Calculated properties

| crystal | symmetry | functional | remark | E<sub>form</sub> [eV/atom] |
|---|---|---|---|---|
| rhombohedral ordered Mg<sub>0.25</sub>Zn<sub>0.75</sub>S<sub>0.75</sub>Se<sub>0.25</sub> | R3m | r²SCAN+D3(BJ)-ATM | doubtful: it includes the strain energy of another functional's geometry | -1.1 |
| tetragonal Ca<sub>2</sub>IrH<sub>5</sub> | I4mm | r²SCAN+rVV10 | doubtful: it includes the strain energy of another functional's geometry | -0.7 |
| Si5Ge3 | Cm | GGA-PBEsol | - | 0.0 |
| Cd4SeSPo2 | I-4 | vdW-DF2 | - | -0.5 |
| NiAuSn4 | P4/mmm | OFR2 | - | -0.1 |
| tetragonal BeCd<sub>4</sub>S<sub>5</sub> | I-4 | r²SCAN+D4 | - | -0.9 |
| tetragonal Au<sub>2</sub>CdSiS<sub>4</sub> | I-42m | r²SCAN+SOC | - | -0.4 |
| Cu5ZnSe | P4/mmm | SevenNet-l3i5 (machine-learned potential) | - | 0.0 |
| rhombohedral Cs<sub>2</sub>PbS<sub>2</sub>O<sub>8</sub> | R-3m | r2SCAN meta-GGA | - | -1.8 |
| Pt5Sn | C2/m | GGA-PBEsol | - | -0.2 |
| Ti3MnFe2 | P4/mmm | r2SCAN meta-GGA | - | -0.2 |
| trigonal NaTlAg<sub>2</sub>Te<sub>2</sub> | P-3m1 | TM | - | -0.3 |